| Crystal | Symmetry | System | Theory | Remark | Result |
|---|---|---|---|---|---|
| In3Au3PdSn2 | P3m1, No. 156 | neutral point defect V_{In} (4-fold site), simulation box of 36 atoms | vdW-DF-C09 | - | density of states within about 0.4 eV of the Fermi level 0.378 states/eV per atom |
| ScPtAg | P4/nmm, No. 129 | (100)-oriented surface, 8.7-Å-thick slab | rev-vdW-DF2 | - | work function 4.0 eV |
| Heusler ZrNi2In | Fm-3m | (110) surface, 6.6 Å film | vdW-DF-C09 | - | calculated band gap 0.0 eV |
| Cs4Pb2Cl4IBr3 | Amm2, No. 38 | - | optB88-vdW | - | hole mass (harmonic mean over directions) 0.405 m_e; energy of mixing from Cs2PbCl2Br2 and Cs2PbCl2I2 in the I4/mmm structure 2.649 meV/atom |
| BeCu2Br4 | I-42m, No. 121 | (100)-oriented surface, 11.2-Å-thick slab | HSE06 | - | surface energy 0.1 J/m2 |
| Zn4Al3InN4O4 | P1, No. 1 | - | HSE06 | - | onset of strong absorption (10 per μm) 4.098 eV; reflectance at 589 nm 11.99 %; refractive index at 589 nm 2.059; extinction coefficient at 589 nm 0.000; refractive index at 193 nm 2.330; extinction coefficient at 193 nm 0.492 |
| In2Al5As7 | R3m, No. 160 | point defect Zn_{In} (site 1 of 2), substituted fraction x = 1/6 | PBEsol | doubtful: it relaxed to a cell whose proportions differ from the given one's by over 8% | net spin moment of the cell 0.175 μB; largest spin moment on one atom 0.025 μB |
| Zr6NO2 | Pnnm, No. 58 | neutral point defect V_{O}, 36-atom supercell, referenced to the pure elements | r2SCAN+D3(BJ)-ATM | - | defect formation energy 5.9 eV |
| Rb2SiH5F | I4mm, No. 107 | (100)-oriented surface, 8.6-Å-thick slab | r2SCAN | - | electron affinity 1.3 eV |
| Zr6TiC7 | C2/m | Sc substituting for Zr (site 1 of 3), 1 in 18 | r2SCAN | - | lattice constant a 5.713 Å; lattice constant b 3.298 Å; lattice constant c 18.89 Å; mean distance from the doped site to its 6 nearest neighbours 2.356 Å; change in volume per atom -0.158 % |
| Y3Ru3Zn8 | C2/m, No. 12 | point defect Mn_{Ru} (8-fold site), substituted fraction x = 1/6 | HSE06 | - | substitution energy -0.3 eV |
| MgAl2B6 | P6/mmm, No. 191 | - | SevenNet-l3i5 (machine-learned potential) | - | shear modulus (Hill average) 54.57 GPa; Young's modulus (Hill average) 148.3 GPa; elastic constant C11 437.1 GPa; elastic constant C12 150.1 GPa; elastic constant C13 35.37 GPa; elastic constant C33 313.2 GPa |
| Sc4TiSb5 | - | thin film exposing the (001) face, film thickness ~14 Å, {100}-oriented with respect to the parent cubic axes, La in place of the outermost Sc | r2SCAN | - | work function 4.7 eV |
| Sn3TeSe8 | R-3m, No. 166 | - | r2SCAN+D3(BJ) | - | lattice constant a 7.702 Å; lattice constant c 18.88 Å; density 5.730 g/cm³; mean distance to the nearest neighbour 2.723 Å; mean spacing of the layers 6.293 Å |
| triclinic copper tungstate | P-1, No. 2 | point defect Hf_{Cu}, substituted fraction x = 1/4 | r2SCAN+rVV10 | not the ground state | net spin moment of the cell 1 μB; largest spin moment on one atom 0.362 μB |
| WSTe | - | 2D slab | PBEsol | - | electron affinity 3.7 eV |
| FeNbF6 | Fm-3m, No. 225 | neutral point defect V_{Fe}, simulation box of 32 atoms | r2SCAN | doubtful: the run may have ended in a false, metastable or unconverged electronic or spin state | density of states within about 0.4 eV of the Fermi level 0.335 states/eV per atom; spin polarisation near the Fermi level -99.98 % |
| SrCu2SnSb2 | P-3m1, No. 164 | - | r2SCAN+SOC | - | density of states within about 0.4 eV of the Fermi level 0.179 states/eV per atom |
| Cs2AlH4F | P4/mmm, No. 123 | - | r2SCAN | - | calculated band gap 2.2 eV |
| MgRuGa | I4mm | (110) surface, 13.5 Å film | HSE06 | doubtful: it includes the strain energy of another functional's geometry | surface energy 1.6 J/m2 |
| Ca2ZnCu11Ge4 | I4/mmm, No. 139 | - | HSE06 | - | energy of formation -0.2 eV/atom |
| MnTiVSe4 | P1, No. 1 | point defect Ru_{Ti}, substituted fraction x = 1/4 | HISS | - | calculated widest gap near the Fermi level 1.577 eV; calculated gap between filled and empty levels 1.577 eV; net spin moment of the cell 0.000 μB; largest spin moment on one atom 4.604 μB |
| Rb2KRhF6 | Fm-3m, No. 225 | (110)-oriented surface, 6.3-Å-thick slab | HSE06 | - | ionization energy 5.8 eV |
| RbCrVCl6 | P312 | - | HSE06 | - | net moment 0.7 μB/atom |